Simulation summary

GaNb$_5$Sb$_2$ (I4/mcm)
functional: DFT (r2SCAN)
density: 8.84 g/cm³
energy above competing phases: 9 meV/atom
cohesive energy: 5.40 eV/atom
states at Fermi level: 0.45 per eV per atom

IrSrH$_7$ (P2$_1$2$_1$2$_1$)
functional: DFT (r2SCAN)
density: 5.47 g/cm³
energy above competing phases: -16 meV/atom
cohesive energy: 3.25 eV/atom

PaRhGa2 (Cmcm)
functional: DFT (PBE)
density: 10.71 g/cm³
energy above competing phases: 35 meV/atom
cohesive energy: 5.13 eV/atom
states at Fermi level: 0.50 per eV per atom

Sr4BiSbO (I4mm)
functional: DFT (r2SCAN)
density: 5.28 g/cm³
energy above competing phases: -3 meV/atom
cohesive energy: 3.89 eV/atom

BeCaGe (P$\bar{6}$m2)
functional: r2SCAN+rVV10
density: 3.49 g/cm³
energy above competing phases: 35 meV/atom
cohesive energy: 3.88 eV/atom
states at Fermi level: 0.34 per eV per atom

SnTe (P6$_3$/mmc)
functional: r2SCAN+rVV10
density: 6.41 g/cm³
cohesive energy: 3.14 eV/atom
states at Fermi level: 0.225 per eV per atom
experiment: SnTe (Fm-3m): cohesive energy 568 kJ/mol, or 2.94 eV per atom (heats of formation); SnTe (NaCl structure, Fm-3m): density 6.51 g/cm³

LiSe (P6$_3$/mmc)
functional: DFT (r2SCAN)
density: 3.69 g/cm³
cohesive energy: 3.04 eV/atom
states at Fermi level: 0.332 per eV per atom

PdBeNaBr$_5$ (Pm)
functional: r2SCAN+rVV10
density: 4.22 g/cm³
energy above competing phases: 51 meV/atom
cohesive energy: 3.08 eV/atom

ordered PbTe$_{0.75}$Se$_{0.25}$ (Pm$\bar{3}$m)
functional: r2SCAN+rVV10
density: 8.12 g/cm³
energy above competing phases: 26 meV/atom
cohesive energy: 3.34 eV/atom

NaSbF$_6$ (P312)
functional: DFT (r2SCAN)
density: 3.68 g/cm³
energy above competing phases: -190 meV/atom
cohesive energy: 3.84 eV/atom

CuPdLiH$_2$ (P3m1)
functional: DFT (r2SCAN)
density: 6.53 g/cm³
energy above competing phases: 144 meV/atom
cohesive energy: 3.02 eV/atom
states at Fermi level: 0.15 per eV per atom

Zr$_4$ON$_3$ (Pm$\bar{3}$m)
functional: DFT (r2SCAN)
density: 7.30 g/cm³
cohesive energy: 7.07 eV/atom
states at Fermi level: 0.36 per eV per atom

V$_2$UO$_8$ (Pban)
functional: r2SCAN+rVV10
density: 5.55 g/cm³
energy above competing phases: 41 meV/atom
cohesive energy: 6.25 eV/atom
experiment: V2UO8 (orthorhombic, Pnma): density 4.43 g/cm³ (experimental density)

NH$_3$F (R$\bar{3}$m)
functional: optB86b-vdW
density: 1.47 g/cm³
energy above competing phases: 117 meV/atom

LaB$_2$C$_4$ (Pm)
functional: DFT (r2SCAN)
density: 4.33 g/cm³
cohesive energy: 6.98 eV/atom
states at Fermi level: 0.123 per eV per atom

SrMg4Si (Cmcm)
functional: DFT (r2SCAN)
density: 2.42 g/cm³
energy above competing phases: 49 meV/atom
cohesive energy: 2.41 eV/atom
states at Fermi level: 0.32 per eV per atom

CuPtCa$_2$P$_2$ (P$\bar{6}$m2)
functional: r2SCAN+rVV10
density: 5.83 g/cm³
energy above competing phases: 20 meV/atom
cohesive energy: 4.74 eV/atom
states at Fermi level: 0.24 per eV per atom

Bi$_3$Ba$_2$Li (P4/nmm)
functional: r2SCAN+rVV10
density: 7.29 g/cm³
cohesive energy: 3.15 eV/atom
states at Fermi level: 0.219 per eV per atom

Al$_2$Ge$_2$Te$_5$ (P$\bar{3}$m1)
functional: r2SCAN+rVV10
density: 5.13 g/cm³
energy above competing phases: 56 meV/atom
cohesive energy: 3.39 eV/atom

W$_2$B$_7$ (P6$_3$/mmc)
functional: DFT (r2SCAN)
density: 9.66 g/cm³
energy above competing phases: 23 meV/atom
cohesive energy: 6.84 eV/atom
states at Fermi level: 0.17 per eV per atom

WO$_2$I$_2$·H$_2$O (Pmn2$_1$)
functional: r2SCAN+rVV10
density: 5.46 g/cm³
cohesive energy: 4.27 eV/atom

AlGaO$_3$ (R$\bar{3}$)
functional: DFT (r2SCAN)
density: 5.30 g/cm³
energy above competing phases: 13 meV/atom
cohesive energy: 5.68 eV/atom

PtBa$_4$P$_2$ (P4/mmm)
functional: DFT (PBEsol)
density: 6.01 g/cm³
states at Fermi level: 0.02 per eV per atom

TaScSr$_2$O$_6$ (C2/m)
functional: DFT (r2SCAN)
density: 6.30 g/cm³
energy above competing phases: -74 meV/atom
cohesive energy: 6.76 eV/atom